First-principles data

- reaction [Pt(OH)3(H2O)]⁻(aq) ⇌ [Pt(OH)4]²⁻(aq) + H⁺(aq): ωB97M-V/SMD//B3LYP-D4 with no outer waters and a literature proton hydration energy (remark: this method missed its lab check; the method's mean absolute error on like measurements is 4.1 log units) pKa value at 25 °C 10.7, ΔrG° at 25 °C 61.1 kJ/mol
- dissociation of aqueous [Ni(NH2OH)(H2O)5]²⁺ into [Ni(NH2O)(H2O)5]⁺ and H⁺, ligand, in any protonation state: hydroxylamine: r2SCAN-D4/SMD//B3LYP-D4 with 12 explicit outer waters (remark: the same calculation in ωB97M-V/SMD missed its lab check; the method's mean absolute error on like measurements is 2.6 log units) pKa value at 25 °C 4.3